formula, symmetry, method, αa (300 K) [ppm/°C], b-axis CTE at 300 K [ppm/°C], coefficient of thermal expansion (CTE) in the c direction at 300 K [ppm/°C]
LaCu2 intermetallic, "P6/mmm, #191", DFT (r2SCAN), 15.0, 15.0, 6.7
Ba3O3S4V2, "P6_3, #173", DFT (r2SCAN), 16.1, 16.1, 12.0